Calculations on an In atom (bonded to 6 O; to 5 O without the defect; 3.20 Å from the defect) at interstitial H (charge -1; as a hydroxyl; nearest metals Ga at 2.4 Å, In at 2.5 Å, In at 2.7 Å, In at 2.9 Å and In at 3.1 Å) in amorphous InGaZnO4 with LAK on r²SCAN geometries (remark: such values missed their lab check, which had only other elements; a learned potential made the glass; metals trap two of the electrons, and in HSE06 such forms are almost never as stable as charge +1; includes a lasting rearrangement of the glass) yield a ¹¹⁵In C_Q of -214 MHz.